Computed values

According to r²SCAN, trigonal Y$_{3}$As$_{2}$Bi (space group P$\bar{3}$m1, no. 164) (P$\bar{3}$m1 ordering, 17% unlike pairs) has a formation energy of -1.59 eV per atom.
According to GGA-PBEsol, Ca2TeF2 (space group P-3m1) has a calculated band gap of 1.42 eV.
At the RPA@r²SCAN level, tetragonal Ru$_{2}$CuAl$_{3}$ (space group P4/mmm, no. 123) shows a formation energy of -0.57 eV per atom.
At the GW (G0W0@r²SCAN) level, monoclinic C$_{2}$H$_{2}$Cl$_{4}$ (space group P2$_{1}$/c, no. 14) (at p = 0.5 GPa) shows a calculated band gap of 8.40 eV.